First-principles data

Sr4TiGeV2O12 (P4/mmm, no. 123) | r2SCAN+U | bulk modulus K: 185 GPa
TiTaCo (I4mm, no. 107) | PBEsol | bulk modulus K: 194 GPa
VW4Ge3 (I4/mcm, no. 140) | r2SCAN | bulk modulus K: 247 GPa
KSc17Se25 (P1) | r2SCAN | bulk modulus K: 55 GPa
WSb2O6 (Pc) | r2SCAN | bulk modulus K: 54 GPa
Fe3CoRh4 (Im-3m, no. 229) | r2SCAN | bulk modulus K: 215 GPa
TiMnFe2Ni4Sb4 (P-42m, no. 111) | r2SCAN | bulk modulus K: 125 GPa
Li2MnW3O12 (P2/c) | r2SCAN+U | bulk modulus K: 116 GPa
MoPd2 (Immm) | r2SCAN | bulk modulus K: 241 GPa
CaNb2Ir2 (I4/mmm, no. 139) | r2SCAN | bulk modulus K: 157 GPa
Cu4Ge3O8(AsO4) (Pmm2, no. 25) | r2SCAN | bulk modulus K: 43 GPa
CaTi7N8 (Fm-3m) | r2SCAN | bulk modulus K: 267 GPa
Ba2HfZrN4 (Pmma, no. 51) | r2SCAN | bulk modulus K: 110 GPa
CdZnTe2 (R3m) | r2SCAN+rVV10 | bulk modulus K: 46 GPa
Ir13Ga12Si16 (Pm-3m) | r2SCAN | bulk modulus K: 183 GPa
Y2Ta3Ge4 (P41212) | r2SCAN | bulk modulus K: 146 GPa